Calculated properties

Si, Ga(Si)–N(Si) center, charge 0, atom: N with 3 Si at 1.87 to 1.88 Å, part of the defect
functional: HSE06 ΔSCF on r2SCAN geometries
remark: such values missed their lab check; one k-point can split like atoms by about 0.3 eV
N 1s core-level binding energy shift relative to substitutional N on the Si site in charge state -1: 0.95 eV

adsorbate-free W(110), C atom (in C2H6Al; bonded to 3 H and Al, and to W of the surface) of reacted AlMe2Cl (split into C2H6Al (on W) and Cl (on W)), at a coverage of 0.88/nm²
functional: PBEsol ΔSCF on r2SCAN+rVV10 geometries
remark: its lab check passed, but had no case like this; other products may be lower
EB(C 1s) (EF = 0, calibrated to one experimental line): 283.50 eV

HfO₂:(In,Nb) in the polar Pca2₁ phase, on 12.5% and 12.5% of cation sites respectively, zero stress, one Hf₂₄In₄Nb₄O₆₄ SQS supercell, best unconstrained minimum-energy path found for switching 32 f.u.
functional: r2SCAN+rVV10
remark: the saddle is unconfirmed
saddle-point volume per cation site: 34.96 Å3
computed bandgap (at the transition state): 3.83 eV

gas-phase dissociative electron attachment e⁻ + PMe2(NEt2) → PMe(NEt2) + CH3⁻
functional: PBE0-D3(BJ)//ωB97X-D3(BJ)
remark: not checked against measurements
minimum energy thermochemically required for the reaction at 0 K: 2.92 eV

zinc-blende SiGe (space group F-43m), P on Si's site next to a vacancy of Si, an ordered alloy, charge 0, spin 1/2, about C1 symmetry, nucleus: P with 4 Ge at 2.38 to 2.44 Å, part of the defect, 4.58 Å from the atom with the most spin
functional: HSE06
remark: the ground state is unsure; the isotropic part lacks core polarization
isotropic ³¹P hyperfine coupling constant: 4.97 MHz
dipolar ³¹P hyperfine coupling T (A∥ = A_iso + 2T): 0.88 MHz

amorphous SiO₂ with a surface F density of 4.1 nm⁻², butanethiol adsorbed, lateral cell area: 1.45 nm²
functional: optB88-vdW//r2SCAN+rVV10
remark: not checked against measurements; one patch of a glass that a learned potential made; the slab has a lower form
adsorption energy for molecular (undissociated) adsorption, negative if favourable: -0.86 eV

monoclinic HfO₂, Na(Hf), net spin moment: 0 μB for charge -1, 1 μB for charge -2
functional: r2SCAN
remark: one charge is never the lowest (negative U); one vibration describes it poorly; from an extrapolated curve; such barriers missed their lab check, and real ones can be far lower
height of the crossing point above the initial-state minimum in the configuration coordinate diagram, electron capture at q = -1: 0.04 eV

InGaZnO₄ (space group P2/m), Va(Ga), Ga and Zn ordered in rows, charge 0, spin 1/2, about C1 symmetry, nucleus: O with 1 O at 1.32 Å and 2 Zn at 2.11 to 2.15 Å, 1.32 Å from the atom with the most spin
functional: HSE06
remark: the state is in doubt
¹⁷O A-tensor eigenvalue of smallest magnitude: 24.7 MHz
¹⁷O A-tensor eigenvalue of intermediate magnitude: 28.6 MHz
oxygen-17 hyperfine interaction tensor eigenvalue farthest from zero: -190 MHz
core spin-polarisation contribution to A_iso(¹⁷O): 59.3 MHz